Calculations on Ir incorporated on the Ga sublattice in wurtzite gallium(III) nitride (charge 0, spin 1, about Cs symmetry, nucleus: Ga with 4 N at 1.94 to 1.96 Å, 3.22 Å from the atom with the most spin, mean of 2 alike) with r²SCAN on HSE06 geometries (remark: the isotropic part lacks core polarization; in a test radical the isotropic part was over 25% off the all-electron value) yield an isotropic ⁶⁹Ga hyperfine coupling a of 34.3 MHz and an axial ⁶⁹Ga hyperfine coupling b (A∥ = a + 2b) of 1.85 MHz. With HSE06 (partly with r²SCAN force constants) + T-matrix and Boltzmann transport, we obtain for Cr on Ga's site in zinc-blende GaP [F-43m] (charge -1, 4 unpaired electrons, no free-carrier scattering, 1e20 defects/cm³) (remark: the same calculation in r2SCAN missed its lab check on dopants that give free carriers; the defect's scattering is probably a little low; leaves out scattering by the defect's spin or reorientation; rough, as its electronic state depends on the k-points) a mean phonon-defect scattering rate from the force-constant change alone (0.5 THz) of 0.20 ns⁻¹, a mean phonon-defect scattering rate from the force-constant change alone (1 THz) of 5.6 ns⁻¹, a mean phonon-defect scattering rate from the force-constant change alone (1.5 THz) of 96 ns⁻¹, a mean phonon-defect scattering rate from the force-constant change alone (2 THz) of 120 ns⁻¹ and a mean phonon-defect scattering rate from the force-constant change alone (3 THz) of 69 ns⁻¹. Calculations on a C atom (in C5H5; bonded to H and 2 C, and to Ta of the surface) of the adsorbed product of the step RuCp2 → Ru(C5H5)* + C5H5* on bare Ta(110) (coverage 0.81 per nm²) with r²SCAN+rVV10 (remark: the product may have lower forms) yield a bond length C-H of 1.08 Å, a shortest bond length C-C of 1.45 Å, a longest bond length C-C of 1.46 Å, a bond length C-Ta (to the surface) of 2.22 Å and a height above the adsorbate-free surface's top heavy atom of 2.4 Å. With HSE06, we obtain for an O vacancy with added S near the interface of amorphous Al2O3 on β-Ga2O3(-201) (1.1 Å into the β-Ga2O3 from interface 1) (remark: one site in one model; this method missed its lab check) an isotropic S-33 hyperfine coupling of the atom with the most spin (charge state +1) of 51.0 MHz.